Simulation summary

[r2SCAN+rVV10] a 5-atom Mo cluster on Ag(111) (remark: this method missed its lab check; reactions weren't searched for, so a lower one may exist): energy of a form that breaks surface bonds, relative to the lowest intact form = -1.30 eV